Computed values

We ran r2SCAN on r2SCAN+rVV10 geometries on a surface N atom (bonded to 2 H and Si, and to Ga of the adsorbate; donating an H bond to N; 0.1 Å below the adsorbate-free surface's top heavy atom) beside intact adsorbed GaEt3 on NH2/H-terminated Si(100)-(2×1) (one of each per dimer, all NH2 on the same side of the dimer row) (surface concentration Γ = 0.85 nm⁻²) and found that its Bader charge on N in the ground state is -1.60 e and its Q_Bader of N (final state, incl. core-hole charge) is -1.43 e.
When Mg on Al's site next to Si on Al's site in θ-Al2O3 (C2/m) (charge -1, spin 1/2, on the Al site with 4 O at a mean 1.77 Å and the Al site with 6 O at a mean 1.93 Å, about C1 symmetry, nucleus: Mg with 6 O at 2.00 to 2.13 Å, part of the defect, 3.36 Å from the atom with the most spin) is calculated with r2SCAN on HSE06 geometries (remark: this charge is never the stable one), the magnesium-25 quadrupole coupling constant eQV_zz/h is -4.96 MHz and the local spin population from Voronoi analysis is 0.000 electrons.
We ran r²SCAN on an O atom (bonded to 4 In; 3.94 Å from the defect) at interstitial H (charge -1; as a hydroxyl; nearest metals Zn at 2.4 Å, In at 2.6 Å, In at 2.6 Å, In at 2.7 Å and In at 2.9 Å) in In-Zn-O in the amorphous phase (In:Zn at. ratio 5:1) (remark: such values missed their lab check; a learned potential made the glass; metals trap two of the electrons, and in HSE06 such forms are almost never as stable as charge +1; includes a lasting rearrangement of the glass) and found that its ¹⁷O quadrupole coupling constant (C_Q) is 1.97 MHz and its quadrupolar asymmetry parameter ηQ is 0.71.
We ran rev-vdW-DF2 on B adsorbed on Si-terminated NbSi2(10-12) (B coverage 1.0 atoms/nm², lowest-energy site) and found that its z(B) − z(top atoms of clean surface) is -0.29 Å, its B–Si nearest-neighbour distance is 1.99 Å, its B–Nb nearest-neighbour distance is 2.43 Å and its net charge on boron (Bader partitioning) is -1.61 e.
When a 5-atom Au cluster on TiN(111) terminated by a complete F layer at the positions of the next N layer (best structure from the search, no reaction with the substrate) is calculated with GGA-PBEsol (remark: the same calculation in r2SCAN+rVV10 missed its lab check; a larger cell may hold a lower, longer shape; an idealized termination), the energy per atom above the bulk-metal reference is 1.73 eV and the per-atom atomisation energy of the adsorbed cluster into gas-phase atoms, leaving the clean slab is 2.00 eV.
When a surface Hf atom (bonded to 6 O, and to N of the adsorbate; 0.9 Å below the adsorbate-free surface's top heavy atom; one of 3 alike) beside the adsorbed product of the step Ta(NMe2)5 → Ta(NMe2)4* + NMe2* on bare monoclinic-phase HfO2 (-111) substrate (surface concentration Γ = 0.76 nm⁻²) is calculated with PBEsol ΔSCF on r2SCAN+rVV10 geometries (remark: its lab check passed, but had no case like this; its calibration, in a metal, may not carry over; the product may have lower forms; less sure for a transition metal in a compound), the EB(Hf 4f7/2) (adsorbate-free surface E_vac = 0, calibrated to one experimental line) is 21.20 eV.
We ran r2SCAN on HSE06 geometries on W at a substitutional site in Ge (at the measured lattice, charge -1, spin 1/2, about D2d symmetry, nucleus: Ge with 4 Ge at 2.44 to 2.46 Å, 4.01 Å from the atom with the most spin, mean of 8 alike) and found that its local spin population from Voronoi analysis is 0.004 electrons.
When the ligand transfer F* + AlCl(CH3)2 → CH3* + AlFCl(CH3), which hands CH3 to a top Ca atom (originally bonded to 7 F) on CaF2 (111) (1.52 nm² slab cell) is calculated with r2SCAN+rVV10 (remark: this method missed its lab check on barriers; a lower path may exist; no saddle was found; the barrier may be largely the molecule's release from another site), the E(TS) − E(adsorbed state) is 3.03 eV.
When the band of the Ga-O stretch of O bonded to Ga, In and Sn (mixed with the Sn-O stretch of O bonded to Ga, In and Sn; one mode per cell) at the reacting site before the step O-SnMe3* + H2O → O-SnMe2(OH)* + CH4 (earlier: SnMe4 binds at O-H and loses Me as CH4) on amorphous InGaZnO4 with 6.9 OH per nm² (1.2 nm² cell) is calculated with GGA-PBEsol (remark: not checked against measurements; one small patch, and a learned potential made the glass), the IR intensity per cell with the field normal to the surface is 84 km/mol.
We ran BEEF-vdW on rev-vdW-DF2 geometries on an ordered monolayer of the sulfonic acid C6H6O3S (R-SO3H → RSO3* + ½ H2, R = phenyl) on (111) face of bare platinum (3.75 × 10¹⁴ molecules/cm², 1 per cell) (remark: not checked against measurements; includes a rearrangement of the surface) and found that its ΔE_rxn per molecule (vs uncoated surface + gas, negative if favourable) is -0.30 eV.
When HBr on the SrO-terminated, hydroxylated tetragonal SrTiO3(001) surface (3.3 nm⁻² OH bridging two Sr atoms, 3.3 nm⁻² lattice OH) (molecular adsorption, coverage 0.83 nm⁻²) is calculated with r2SCAN+rVV10 (remark: the real surface's reconstruction is left out; the surface is metastable, as it has a lower form; at best metastable, as a reacted form is lower in r2SCAN+rVV10), the net Bader charge of the adsorbate is -0.02 e and the vacuum level shift upon adsorption is -0.15 eV.
When S diffusion along the Σ27 (115)[1-10] symmetric tilt grain boundary in fcc Cu is calculated with GGA-PBEsol (remark: the same calculation in r2SCAN missed its lab check), the solute segregation energy from the preferred site in bulk copper (negative for binding) is -0.33 eV.